According to r2SCAN, Ca₃Ni₄Sn₄ in #217 has a Ni 3d electron count per atom (filled states) of 8.9, a centroid of the occupied Ni 3d PDOS (EF = 0) of -2.10 eV, a Sn 5s electron count per atom (filled states) of 1.6, a centroid of the occupied Sn 5s PDOS (EF = 0) of -7.89 eV, a Sn 5p electron count per atom (filled states) of 3.4 and a centroid of the occupied Sn 5p PDOS (EF = 0) of -2.85 eV.
At the r2SCAN level, YPd₅Au₂ in #55 shows an atomic volume of 16.7 Å³ per atom.
At the r2SCAN level, Ti₂Nb₅Mo₄ in #12 shows an average volume of titanium atoms by Bader partitioning of 11.0 Å3, an average volume of niobium atoms by Bader partitioning of 16.7 Å3 and an average volume of molybdenum atoms by Bader partitioning of 19.8 Å3.
At the r2SCAN level, ordered Ba₀.₅Sr₀.₅Cu₅ in #47 shows an Im ε_inter at ħω = 0.5 eV of 99, an Im ε_inter at ħω = 0.75 eV of 53, an Im ε_inter at ħω = 1 eV of 29, an Im ε_inter at ħω = 1.25 eV of 19, an Im ε_inter at ħω = 1.5 eV of 13 and an Im ε_inter at ħω = 2 eV of 9.7.
According to r2SCAN, BaRh₂Si₂ in #139 has a ρλ product along the least favorable axis of 32.9 ×10⁻¹⁶ Ω m².
According to r2SCAN+rVV10, GdFe(CN)₆·4H₂O in #63 has a bulk-to-shear modulus ratio of 3.14, a compressional wave velocity of 4.78 km/s, a transverse elastic wave velocity vt of 2.26 km/s, an average elastic wave velocity vm of 2.55 km/s, a characteristic Debye temperature Θ of 331 K and a κph,min of 0.99 W/m·K.
According to r2SCAN+rVV10, C₆H₁₄Cl₂MnN₂O₄ in #4 has an average volume of nitrogen atoms by Bader partitioning of 17.3 Å3, an average volume of hydrogen atoms by Bader partitioning of 4.7 Å3, an average volume of manganese atoms by Bader partitioning of 10.6 Å3, an average volume of carbon atoms by Bader partitioning of 7.2 Å3, an average volume of oxygen atoms by Bader partitioning of 15.9 Å3 and an average volume of chlorine atoms by Bader partitioning of 32.7 Å3.
According to r2SCAN, Mg₃PdAl₃Sn₂ in #189 has an atomic volume of 20.0 Å³ per atom.
According to HSE06, Cs₃Pb₂Cl₇ in #139 has a computed VBM–CBM gap of 3.10 eV.
At the r2SCAN level, V₆Si₅ in #72 shows a V 3d contribution to N(EF) in states per eV per V atom of 1.00 and a Si 3p contribution to N(EF) in states per eV per Si atom of 0.063.
According to r2SCAN, ScPdSn in P-62m has a ρλ product along the least favorable axis of 22.8 ×10⁻¹⁶ Ω m².
According to r2SCAN shifted to the HSE06 gap, PbPa₂O₆ in #164 has a threshold energy for direct absorption of 1 per micrometer of 3.82 eV, a computed optical absorption onset relative to Eg of 0.02 eV, a threshold energy for direct absorption of 10 per micrometer of 4.50 eV, an α_dir(589 nm) of 0.00 per μm and an ideal solar conversion efficiency of a 0.5 micron thick PV cell without phonon-assisted absorption of 0.2 %.